Task: estimate the MACE-MPA-0 (machine-learned potential) result for cubic intermetallic MgMnRhPt in F4̄3m.
Answer: formation energy -0.5 eV per atom

Q: What does rVV10 give for trigonal MoNi₂S₂Se₄ in P3m1?
A: The density of electronic states g(E) within roughly 0.2 eV on either side of the Fermi level is 0.465 states/eV per atom.

Task: estimate the DFT (r2SCAN) result for tetragonal copper titanium antimonide (CuTi₂Sb₃) in P4̄m2.
Answer: second-order elastic constant C33 170.3 GPa, second-order elastic constant C44 46.12 GPa, ν_VRH 0.269, longitudinal wave speed cL in a polycrystal 4.859 km/s, transverse elastic wave velocity in the polycrystal 2.733 km/s and Debye temperature from elastic constants 334.9 K

Q: What does DFT (PBEsol) give for Ag8Cu in C2/m (+4.5% biaxial strain in the (100) plane)?
A: The density of electronic states g(E) within roughly 0.2 eV on either side of the Fermi level is 0.270 states/eV per atom, the E_strain is 33.90 meV per atom and the mean in-plane normal stress in the tension-positive convention is 6.730 GPa.